r2SCAN run on La-Ag-Sn compound La3Ag2Sn4 (No. 12) finished: La 5d PDOS at E_F (states/eV/La atom) = 0.75, La 4f PDOS at E_F (states/eV/La atom) = 0.056, Ag 4d PDOS at E_F (states/eV/Ag atom) = 0.039, Sn 5s PDOS at E_F (states/eV/Sn atom) = 0.023, Sn 5p PDOS at E_F (states/eV/Sn atom) = 0.16
r2SCAN run on BaPd4BiP2 (barium palladium bismuth phosphide) (No. 123) finished: Ba 5d PDOS at E_F (states/eV/Ba atom) = 0.35, Pd 4d PDOS at E_F (states/eV/Pd atom) = 0.45, Bi 6s PDOS at E_F (states/eV/Bi atom) = 0.031, Bi 6p PDOS at E_F (states/eV/Bi atom) = 0.59, P 3p PDOS at E_F (states/eV/P atom) = 0.65